crystal, system, theory, remark, result
Mn(CO)4 + Cl channel of gas-phase MnCl(CO)4 dissociation, -, ωB97M-V//ωB97X-D3(BJ), not checked against measurements; a ground state's spin is unsure, bond dissociation energy at 0 K 4.04 eV
"AlMe3 adsorbed on bare θ-TaN(0001), ending in Ta", "molecular adsorption, coverage 1.12 nm⁻²", rev-vdW-DF2, "the surface is metastable, as it has a lower form; at best metastable, as a reacted form is lower in r2SCAN+rVV10", shortest bond from adsorbate Al to surface Ta 2.77 Å
Σ9 (114)[1-10] symmetric tilt grain boundary in diamond-cubic C, -, r2SCAN, not checked against measurements; a lower structure may exist, work of separation 7.72 J/m²
gaseous SeMe(OSiMe3), -, PBE0-D3(BJ), -, dipole moment 1.48 D; HOMO energy -6.06 eV; computed HOMO-LUMO gap 5.32 eV; zero-point energy 400.3 kJ/mol; standard entropy at 298 K 454 J/(mol K); harmonic wavenumber of the strongest infrared band 919 cm-1
amorphous SiO2 with 4.1 OH per nm², "reaction [C6H4N3]* + Mo(CO)6 → [C6H4N3]Mo(CO)5* + CO at a full inhibitor layer of benzotriazole (bound by benzotriazole + OH* → C6H4N3* + H2O; 2.1 per nm²), 1.45 nm² cell", ωB97M-V//r2SCAN+rVV10, not checked against measurements; one patch of a glass that a learned potential made; the slab has a lower form, reaction energy (from the separated reactants to the adsorbed products) -0.28 eV; reaction energy (from the separated reactants to the separated products) -0.10 eV
otherwise H-covered Si(001)-(2×1) with SB steps (rebonded), "reaction SiH2Cl2(g) → SiH2Cl* + Cl* (dissociative adsorption) at the two atoms of the upper terrace's last dimer (bare Si and bare Si), 4.73 nm² surface cell", transition-state theory on HSE06-D3(BJ)//r2SCAN+rVV10 with a CCSD(T) cluster correction, r2SCAN+rVV10 missed its lab check on barriers, "log10 of the rate constant of crossing the barrier in s⁻¹ (from the adsorbed state, 800 °C) 10.5"
perovskite SrTiO3 with 3 Y for Sr and 3 Al for Ti in 8 formula units, "one quasi-random cell, stress-free, space group P1, pseudocubic axes a ≤ b ≤ c, single domain at 0 K and fixed strain", LDA, "the same calculation in r2SCAN+rVV10 missed its lab check; the cell is polar, so this may be a frozen ferroelectric's response; omits the quantum motion that keeps real SrTiO3 non-polar", "permittivity between fields of ±1 MV/cm (along a) 66.3; polarization induced by 1 MV/cm (along a, in the stiffer sense) 5.71 μC/cm²; energy density stored at 1 MV/cm (along a, in the stiffer sense) 2.74 J/cm³; polarization induced by 1 MV/cm (along a, in the softer sense) 5.86 μC/cm²; energy density stored at 1 MV/cm (along a, in the softer sense) 2.82 J/cm³"
"In-Ga-Zn oxide (amorphous, 3:1:1 metal atomic ratio)", "O atom (bonded to 2 In and 1 Ga at 1.81 to 2.23 Å), no defects, quench #3", HSE06 on r2SCAN geometries, such values missed their lab check; a learned potential made the glass, quadrupole coupling C_Q of ¹⁷O 5.17 MHz